DFT results

[LDA on r²SCAN+rVV10 geometries] freestanding (111)-oriented ZrO2 thin film 2 cation layers thick, cut from the ferroelectric orthorhombic Pca2_1 phase, polar c axis, in-plane lattice parameters relaxed, as-cut surface areas, clean surfaces, faces labeled by the as-cut polarization (remark: not checked against measurements; the film left that phase as it relaxed, and what it became depends on the search): surface excess energy per unit area relative to the parent crystal, averaged over both sides = 0.953 J/m2, E − E(bulk monoclinic P21/c) = 720.7 meV per cation, vacuum level on the side the polarization points toward minus that on the opposite side = -0.34 eV
[one-shot HSE06 on r²SCAN+rVV10 orbitals and geometries] free-standing (111) slab of monoclinic (P21/c) HfO2 with 2 cation layers, lateral cell dimensions optimized, as-cut areas used, no adsorbates (remark: not checked against measurements; the film left that phase as it relaxed, and what it became depends on the search): surface excess energy per unit area relative to the parent crystal, averaged over both sides = 0.901 J/m2, E − E(bulk monoclinic P21/c) = 682.8 meV per cation
[LDA on r²SCAN+rVV10 geometries] freestanding (001)-oriented Hf0.5Zr0.5O2 thin film 12 cation layers thick, cut from the ferroelectric orthorhombic Pca2_1 phase, adsorbate-free, polar axis c, Hf and Zr ordered in alternate layers, +/− faces defined by the as-cleaved polarization (remark: not checked against measurements; the film left that phase as it relaxed, and what it became depends on the search): surface excess energy per unit area relative to the parent crystal, averaged over both sides = 2.072 J/m2, E − E(bulk monoclinic P21/c) = 328.8 meV per cation, vacuum level on the side the polarization points toward minus that on the opposite side = -0.01 eV